Simulation summary

At the DFT (r2SCAN) level, SrAg6F8 (R-3) (under uniaxial strain of +1.5% in the [1-100] direction) (remark: doubtful) shows a direction-averaged optical dielectric constant of 3.389 and a polarization-averaged long-wavelength refractive index of 1.841.
At the sX-LDA level, In3Al2As5 (Imm2) (on the lattice of In3Al2P5) shows a computed bandgap energy of 1.57 eV.
At the hybrid DFT (HSE06) level, In6GaP4As3 (R3m) shows a mean atomic volume of 26.1 Å³/atom.
According to DFT (PBEsol), TaWCr2 (Fm-3m) has an electronic density of states near the Fermi level (within about 0.2 eV) of 0.592 states/eV per atom, a mean carrier speed at the Fermi energy of 5.210 10⁵ m/s, a shear modulus (VRH average) of 109.5 GPa, a Young's modulus E in the Hill approximation of 289.5 GPa, a C11 of 484.6 GPa and a C12 of 165.0 GPa.
According to DFT (r2SCAN), Ti2CuPb (P4/mmm) has a mean atomic volume of 17.1 Å³/atom.
According to r2SCAN+rVV10, CuIn2Cl4 (C2/m) has an electronic density of states near the Fermi level (within about 0.2 eV) of 0.393 states/eV per atom.
At the DFT (PBEsol) level, Ta4N3 (I4/mmm) (remark: without LO-TO splitting) shows a highest optical phonon frequency at Γ of 652 cm^-1.
According to DFT (r2SCAN), Pd5AuIn2 (I4/mmm) has an E_form of -0.48 eV per atom.